Calculated properties

| Compound | Space group | Theory | net magnetic moment μ [μ_B/atom] |
|---|---|---|---|
| manganese tetraboride | No. 58 | r2SCAN | 0.0 |
| YScO3 | Ibca | r2SCAN | 0.0 |
| Bi3 Ca3 Rh2 | No. 63 | PBEsol | 0.0 |
| B2 Ru2 Si1 | No. 65 | r2SCAN | 0.0 |